Calculations on a surface O atom (bonded to 2 Zr, and to Hf of the adsorbate; 0.3 Å below the adsorbate-free surface's top heavy atom) beside the adsorbed product of the step O-H* + O-Hf(C5H5)(NMe2)2* → (O)2Hf(C5H5)(NMe2)* + HNMe2 (earlier: HfCp(NMe2)3 binds at O-H and loses NMe2 as HNMe2) on hydroxylated ($\bar{1}$11) face of monoclinic-phase ZrO$_{2}$ bearing 4.5 bridging OH groups per square nanometer (adsorbate coverage of 0.75 per nm²) with PBEsol ΔSCF on r2SCAN+rVV10 geometries (remark: its lab check passed, but had no case like this; the product may have lower forms) yield an E$_{B}$(O 1s) (adsorbate-free surface E$_{vac}$ = 0, calibrated to one experimental line) of 534.87 eV and a ΔE$_{B}$(O 1s) relative to the substrate line of 0.04 eV.

With r²SCAN, we obtain for an In atom (bonded to 6 O; 3.73 Å from the defect) at an O vacancy (charge 0; the missing O was bonded to 3 In; nearest metals In at 1.7 Å, In at 2.0 Å, In at 2.1 Å, In at 3.7 Å and In at 3.7 Å) in amorphous In-Ga mixed oxide with a molar In-to-Ga ratio of 3:1 (remark: such values missed their lab check, which had only other elements; a learned potential made the glass; the structure isn't a minimum in HSE06; it may ionize in a larger cell) a C_Q(¹¹⁵In) of -237 MHz and a η (EFG) of 0.44.

Calculations on a S–O defect pair (S$_\text{Si}$–O$_\text{i}$) in diamond cubic Si (charge +1, spin 1/2, about C1 symmetry, nucleus: Si with 4 Si at 2.35 to 2.36 Å, 3.64 Å from the atom with the most spin) with HSE (remark: the isotropic part lacks core polarization) yield an isotropic hyperfine interaction with the ²⁹Si nucleus of -36.2 MHz and a silicon-29 dipolar hyperfine coupling constant (A∥ − A$_{iso}$)/2 of -2.72 MHz.

Calculations on near-interfacial V_O defect with one H atom added, a-Al$_{2}$O$_{3}$ on a-InGaZnO$_{4}$ (2.4 Å into the a-InGaZnO$_{4}$ from interface 1) with HSE (remark: one site in one model; the passivant doesn't stay bonded at the defect; its depth differs with its charge) yield a net spin magnetic moment in charge state +2 of 1 μ_B, a length of the shortest bond formed by the H atom, with O, charge state +2 of 0.968 Å, an IAO-based partial atomic charge on H at total charge +2 of 0.38 e and a largest Hirshfeld atomic magnetic moment, on Ga, in charge state +2 of 0.53 μ_B.

Calculations on the reaction O-[C3H9Si]* + MoO2Cl2 → O-MoOCl2(O[C3H9Si])* at a full inhibitor layer of (dimethylamino)trimethylsilane (bound by SiMe3(NMe2) + H* → SiC3H9* + C2H7N; 0.7 per nm²) on methylated a-SiO$_{2}$ (SiOCH model) with 2.8 Si-CH$_{3}$ and 1.4 OH per nm² (1.45 nm² supercell, gas pressure 10 Pa) with transition-state theory on r2SCAN+rVV10 (remark: not checked against measurements; one patch of a glass that a learned potential made; the slab may have a lower form; with estimated vibrations) yield a lg(A/s⁻¹) for the forward reaction of the adsorbed reactant, T = 400 °C of 10.7 and a lg(k/s⁻¹) for the reaction starting from the adsorbed state, 400 °C of 0.1.

Calculations on scission of surface-bound Al(CH$_{3}$)$_{3}$Cl into surface-bound Al(CH$_{3}$)$_{2}$Cl and CH$_{3}$ on Rh(111) with optB88-vdW//rev-vdW-DF2 (remark: the same calculation in rev-vdW-DF2 missed its lab check; a pose with a barely broken bond is lower; an earlier saddle may be higher) yield an activation barrier relative to the adsorbed reactant of 0.06 eV.

With r²SCAN, we obtain for interstitial Ti in HfZrO4 (space group P-1) (an ordered alloy) a d$_{NN}$(Ti–O) at q = +4 of 1.84 Å, a d$_{NN}$(Ti–O) at q = +3 of 1.90 Å, a d$_{NN}$(Ti–O) at q = +2 of 1.92 Å and a d$_{NN}$(Ti–O) at q = +1 of 2.01 Å.

With PBE0-D3(BJ)//ωB97X-D3(BJ), we obtain for the gas-phase ion-pair formation e⁻ + AlCpCl2 → AlCpCl⁺ + Cl⁻ + e⁻ (remark: not checked against measurements) a thermochemical threshold at 0 K of 7.14 eV.

With PBE0-D3(BJ)//ωB97X-D3(BJ), we obtain for the gas-phase dissociative electron attachment e⁻ + Sn(tBu)(NMe2)3 → Sn(NMe2)3 + tBu⁻ (remark: not checked against measurements) a thermochemical threshold at 0 K of 2.25 eV.

With PBE0-D3(BJ), we obtain for the gas-phase reaction Mo(NEtMe)4 → Mo(NEtMe)3 + NEtMe (remark: not checked against measurements) a ΔH$_{diss}$(298 K) of the bond of 259.0 kJ mol⁻¹ and a ΔrS(298 K, 1 bar) of 235 J/(mol K).

Calculations on W at the Ge position in cristobalite-like GeSe$_{2}$ (space group I$\bar{4}$2d, #122) with DD-RSH-CAM yield a zero-phonon line energy E$_{ZPL}$ for capture of an electron by the defect with charge +1 of 1.66 eV, a structural relaxation energy after a defect of charge +1 captures an electron of 0.31 eV, an average vibrational quantum for electron capture by a centre of charge +1 of 26 meV, a lower bound on the electron–phonon coupling strength (Huang–Rhys S) for electron capture at defect charge +1 of 11.8, a classical nonradiative multiphonon (NMP) barrier for electron capture in charge state +1 of 1.47 eV and a vertical emission energy for radiative electron capture by the +1 state of 1.35 eV.

Calculations on a native Al interstitial in AuAl$_{2}$ (space group Fm$\bar{3}$m, #225) (in an interstitial hole (non-split), lowest formation energy among the sites found) with r2SCAN + dilute-defect thermodynamics (remark: not checked against measurements) yield an effective defect formation energy E$_{f}$,eff from the local Arrhenius slope of concentration at 300 °C, stoichiometric compound of 1.49 eV, an effective defect formation energy E$_{f}$,eff from the local Arrhenius slope of concentration at 300 °C, off-stoichiometric with 0.2 at.% excess Al of 1.02 eV and an effective defect formation energy E$_{f}$,eff from the local Arrhenius slope of concentration at 300 °C, off-stoichiometric with 0.2 at.% excess Au of 1.96 eV.

Calculations on the reaction Mo(CO)6 → MoC6O6(NH2)* (in which the surface's Si-N bond parts, with what it took from the surface in brackets) at a full inhibitor layer of acetic acid (bound by AcOH + NH2* → C2H3O2* + NH3; 4.3 per nm²) on amorphous Si3N4 with 4.3 NH2 and 4.3 NH per nm² (1.16 nm² cell, gas at 10 Pa) with transition-state theory on optB88-vdW//r2SCAN+rVV10 (remark: not checked against measurements; its edge-sharing tetrahedra may be unusually reactive; one patch of a glass that a learned potential made; the slab has a lower form; with estimated vibrations) yield a lg(k/s⁻¹) for the reaction starting from the adsorbed state, 250 °C of -4.3.

With r2SCAN+rVV10, we obtain for GeCl$_{4}$/Ir(111), clean surface (molecular adsorbate, areal density 0.98 nm⁻²) (remark: this method missed its lab check; partly dissociated, with a bond stretched by over 18%; at best metastable, as a reacted form is lower in r2SCAN+rVV10) an adsorption energy, negative when adsorption is favourable of -2.35 eV.

With ωB97M-V/SMD//B3LYP-D4, we obtain for the aqueous cleavage of the Ge-Ge bond of GeF3-GeH3 (a cluster model of germanium) by OH⁻ (3 further explicit waters, etchant at 1 mol/L, associative path) (remark: this method missed its lab check) a ΔE$_{el}$(separated reactants → reactant complex) of -26.1 kJ mol⁻¹, an adduct-intermediate electronic energy measured from the reactants at infinite separation of -137.1 kJ mol⁻¹, an electronic energy of the second transition state relative to the separated reactants (Ge-O forms, Ge-Ge breaks and H transfer) of 6.3 kJ/mol and a relative electronic energy of the product complex (separated reactants set to zero) of -137.4 kJ mol⁻¹.

Calculations on an adlayer of CH on Al-terminated Al3Ti(110) (1.4 nm² cell) with r2SCAN+rVV10//rev-vdW-DF2 (remark: not checked against measurements; the surface itself rearranges; at best metastable in rev-vdW-DF2; may be far too high, as forms that rebuild the surface were set aside) yield a ΔE$_{f}$ per adsorbate at 9.3 nm^-2 vs. CH$_{4}$(g) and H$_{2}$(g), mean of 1.66 eV.

With r2SCAN+rVV10, we obtain for an M-phase (P21/c) HfO$_{2}$ (100) film with 6 layers of metal ions and vacuum on both sides (2 NH$_{3}$ adsorbed on each surface per 27 Å² cell) (remark: not checked against measurements) an interlayer separation Δz between cation planes 1 and 2 (plane 1 at the surface, two-face average) of 2.207 Å, an interlayer separation Δz between cation planes 2 and 3 (plane 1 at the surface, two-face average) of 2.784 Å and an interlayer separation Δz between cation planes 3 and 4 (plane 1 at the surface, two-face average) of 2.234 Å.

With rev-vdW-DF2, we obtain for the band of the antisymmetric Al-O stretch of OH bonded to three Al (mixed with the skeletal bend at OH bonded to three Al; motion of the slab's own bonds; 7 modes per cell) on chlorinated α-Al2O3(0001), with 5.1 terminal Cl and 5.1 bridging OH per nm² (A$_{cell}$ = 1.4 nm²) a d$_{avg}$ of the bonds involved in the stretching mode of 1.854 Å.

Calculations on the gas-phase DEA reaction CHF=CH + e⁻ → CHFC + H⁻ (parent molecule: 2-fluorovinyl radical) with ωB97M-V//ωB97X-D3(BJ) (remark: not checked against measurements) yield a thermochemical threshold at 0 K of 3.18 eV.

Calculations on the reaction Ru(Me-amd)2(CO)2* + H* → Ru(Me-amd)(CO)2* + HMe-amd* on Ru(0001) precovered with 5.0 H per nm² (1.59 nm² cell, HMe-amd: N,N'-dimethylacetamidine, Me-amd: N,N'-dimethylacetamidinate) with rev-vdW-DF2 (remark: the saddle has no imaginary mode on a rigid slab; the search may have missed a lower arrangement of the layer; the barrier may be too low, as DFT didn't follow the whole path; DFT didn't follow the whole path) yield a d$_{TS}$(Ru-N), breaking bond of 2.12 Å, a nitrogen-hydrogen distance in the activated complex (bond being formed) of 2.22 Å, a q$_{Bader}$(ads) at the TS of -1.15 e and a ΔZPE‡ (forward) of 0.00 eV.

With HSE, we obtain for Si on Zn's site with added H near the interface of amorphous HfO2 on amorphous InGaZn4O7 (2.3 Å into the amorphous InGaZn4O7 from interface 1) (remark: one site in one model; not checked against measurements) an E$_{reaction}$ (passivation, H$_{2}$ reservoir) at E$_{F}$ = E$_{midgap}$ of amorphous InGaZn$_{4}$O$_{7}$, negative for exothermic of -1.38 eV.

Calculations on the electron-induced dipolar dissociation of gaseous CHClBr$_{2}$ into Br⁻ and CHClBr⁺ with r2SCAN-D4//ωB97X-D3(BJ) (remark: not checked against measurements) yield a thermochemical threshold at 0 K of 7.27 eV.

With PBE0-D3(BJ)//ωB97X-D3(BJ), we obtain for the gas-phase dissociative ionization e⁻ + GaF3(PMe3) → GaF2(PMe3)⁺ + F + 2 e⁻ (remark: not checked against measurements) a thermochemical threshold at 0 K of 11.62 eV.

Calculations on the gas-phase EI fragmentation InFBr + e⁻ → [InBr]⁺ + F + 2e⁻ with PBE0-D3(BJ)//ωB97X-D3(BJ) (remark: not checked against measurements) yield a thermochemical threshold at 0 K of 11.87 eV.